First-principles data

| crystal | symmetry | system | functional | remark | result |
|---|---|---|---|---|---|
| single Al atom on S-deficient freestanding monolayer 1H-MoS$_{2}$, two neighbouring S atoms removed from the top surface | - | at the site where it settles coming from above | r2SCAN+rVV10 | - | Bader charge of Al 0.96 e; Hirshfeld moment of Al 0.45 μB; net spin moment 1 μB; shortest Al-S distance 2.30 Å; shortest Al-Mo distance 2.52 Å |
| thermal ALD of WSi2 on Si-terminated tetragonal WSi2(112) from W((CH3)3CN)2(N(CH3)2)2, then SiH3N(CH3)2 | - | doses: 10 Pa for 2 s then 100 Pa for 10 s, with 5 s purges | a mean-field microkinetic model on RPBE//rev-vdW-DF2 (worse than guessing on published processes) | this model missed its lab check; growth from the precursor alone may be false; the model has no sink for the precursor's carbon, so any that stays limits growth; saturation is unsure, as dense layers rebuild the surface; no growth of WSi2; that may be false, as this functional puts deposition too far uphill | net Si growth per cycle (400 °C) 0.00 atoms/nm²; net W growth per cycle (400 °C) 0.00 atoms/nm² |
| pristine (100) facet of NiO | - | recoil ejection of O from the surface, outermost O atom with 5 O-Ni bonds to the surface, recoil along the outward surface normal, 1.38 nm² cell, 0 K | r2SCAN+rVV10 on r2SCAN geometries | not checked against measurements | frozen-atom removal energy (to take neutral O far away with every atom frozen) 7.05 eV |
| clean TiN(100) slab | - | surface Ti atom (bonded to 5 N, and to C of the adsorbate; 0.1 Å above the adsorbate-free surface's top heavy atom) beside intact adsorbed butanal, adsorbed at an areal density of 0.86/nm² | PBEsol ΔSCF on r2SCAN+rVV10 geometries | its lab check passed, but had no case like this | core-level Ti 2p3/2 binding-energy shift (relative to the substrate's own line) 0.14 eV |
| pristine α-Al$_{2}$O$_{3}$(0001) | - | surface Al atom (bonded to 3 O, and to O of the adsorbate; 0.3 Å above the adsorbate-free surface's top heavy atom; one of 3 alike) beside intact adsorbed Ti(OiPr)4, adsorbed at an areal density of 0.73/nm² | HSE06 ΔSCF on r2SCAN+rVV10 geometries | its lab check passed, but had no case like this; its calibration, in a metal, may not carry over | core-level Al 2p3/2 binding energy (from the vacuum level of the adsorbate-free surface, calibrated to one measured line) 78.36 eV |
| LaB$_{2}$C$_{2}$ | P4/mbm, No. 127 | r²SCAN geometry | HSE06 + Boltzmann transport with a constant relaxation time | the same calculation in r2SCAN missed its lab check on Hall coefficients for a constant mean free path | ordinary weak-field Hall coefficient at 295 K (negative if electron-like) (field along a) -2.48 ×10⁻¹⁰ m³/C; ordinary weak-field Hall coefficient at 295 K (negative if electron-like) (field along c) -3.32 ×10⁻¹⁰ m³/C; ordinary weak-field Hall coefficient at 295 K (negative if electron-like) (averaged over directions) -2.76 ×10⁻¹⁰ m³/C |
| amorphous Si$_{2}$N$_{2}$O (1.7 NH$_{2}$/nm², 3.4 OH/nm², 3.4 NH/nm²) | - | reaction O-H* + MoF6 → O-MoF5* + HF, cell footprint 1.18 nm², gas pressure set to 10 Pa | transition-state theory on rev-vdW-DF2//r2SCAN+rVV10 | not checked against measurements; its edge-sharing tetrahedra may be unusually reactive; one patch of a glass that a learned potential made; the slab has a lower form | Arrhenius activation energy of desorption of the gaseous product (250 °C) 0.46 eV; log10 of the rate constant of desorption of the gaseous product in s⁻¹ (250 °C) 11.4 |
| wz-AlN:Li,Hf with 8.33% Li and 16.7% Hf as percentages of all cation sites | - | 0 GPa, Al$_{36}$Hf$_{8}$Li$_{4}$N$_{48}$ quasirandom supercell, single configuration | r²SCAN | not checked against measurements | lattice constant a 3.212 Å; lattice constant c 5.006 Å |
| gas-phase dissociative electron attachment e⁻ + ReO(OMe) → ReO + OCH3⁻ | - | - | r2SCAN-D4//ωB97X-D3(BJ) | not checked against measurements; a ground state's spin is unsure; lacks the spin-orbit correction | thermochemical threshold energy at 0 K 3.31 eV |
| CoSi$_{2}$ | Fm$\bar{3}$m, No. 225 | Ni substituting for Co | RPBE + defect scattering theory | not checked against measurements | residual resistivity in the dilute limit 0.605 μΩ cm per at.% |
| Pca2_1 HfO$_{2}$ (100) slab in vacuum (2 cation layers) | - | P ∥ c, 2 H$_{2}$O(ads) per face, 25 Å² cell | HSE06 on r2SCAN+rVV10 geometries | not checked against measurements | energy relative to the bulk monoclinic (P21/c) phase and free H2O at 0 K 87.5 meV per cation; energy of the crystal that it was cut from relative to the bulk monoclinic (P21/c) phase 72.4 meV per cation |
| an N dangling bond (backed by two Si and one Al) near the interface of Si3N4 on the polar faces of Al0.25Ga0.75N | - | 1.1 Å into the amorphous Si3N4 from interface 1, the metal face, (0001), of Al0.25Ga0.75N against Si3N4, Fermi level at the VBM of Al0.25Ga0.75N, against H2 molecules | HSE06 | one site in one model; the carrier is trapped on other atoms nearby; not checked against measurements | formation energy from the H-passivated site (charge 0) 2.11 eV |